{"compound": "CaTe2", "space_group": "I4/mcm", "method": "r2SCAN+rVV10", "effective mass of electrons [m0]": 0.46}
{"compound": "BaCuAsF", "space_group": "P4/nmm", "method": "r2SCAN", "remark": "metallic, and in good metals electrons carry most of the heat", "ratio of bulk to shear moduli (K/G)": 1.99, "longitudinal speed of sound [km s⁻¹]": 4.16, "transverse sound velocity [km s⁻¹]": 2.28, "Debye velocity [km s⁻¹]": 2.54, "Θ_D [K]": 277, "κ_ph,min [W/m-K]": 0.65}
{"compound": "Sc2OsGa", "space_group": "P4/mmm", "method": "r2SCAN", "mean net atomic charge of Sc from Bader analysis [e]": 1.51, "mean net atomic charge of Os from Bader analysis [e]": -1.92, "mean net atomic charge of Ga from Bader analysis [e]": -1.10}
{"compound": "Th3PuO8", "space_group": "R-3m", "method": "r2SCAN+U", "opposite-spin valence band edge below the VBM [eV]": 0.75, "opposite-spin conduction band edge above the CBM [eV]": 0.96}